Computed values

Au_4 cluster adsorbed on Ti(0001), lowest-energy flat-lying configuration by DFT-PBEsol (remark: the program warned about an electronic state; the slab's magnetism may be an artefact) -> minimum Au–Au distance within the cluster 3.17 Å, d_min to surface Ti 2.55 Å, net Hirshfeld spin moment of the cluster 0.0 Bohr magnetons, adhesion energy of the cluster to the support, without cluster relaxation energy (positive = attractive) 15.54 eV
a 2-atom Au cluster on W(110), lowest flat-lying form by r²SCAN+rVV10 -> minimum Au–Au distance within the cluster 3.04 Å, d_min to surface W 2.67 Å, Q_Bader of the cluster -1.05 e, net Hirshfeld spin moment of the cluster 0.0 Bohr magnetons, adhesion energy of the cluster to the support, without cluster relaxation energy (positive = attractive) 6.93 eV